compound  case  functional  remark  log10(reaction probability per collision from the gas) at 300 °C, site blocking by the layer ignored
reaction Ir(hfac)(CO)2* → Ir(CO)2* + hfac* on Ir(111) precovered with 4.3 C2H5 per nm²  1.61 nm² cell, hfac: hexafluoroacetylacetonate  harmonic transition-state theory on rev-vdW-DF2  this method missed its lab check on clean surfaces' barriers; the barrier may be too high, as the path starts above the reactants' lowest state; any barrier to entering the layer is left out; may be too fast, as any rise to the separated fragments isn't counted  -10.0
elementary step CH3CH2OH* → CH3CH2O* + H* on Cl-covered Ru(0001) with 5.9 preadsorbed Cl atoms per nm²  supercell area of 1.02 nm²  harmonic transition-state theory on r²SCAN+rVV10//rev-vdW-DF2  the same calculation in rev-vdW-DF2 missed its lab check on clean surfaces' barriers; any barrier to entering the layer is left out  -1.7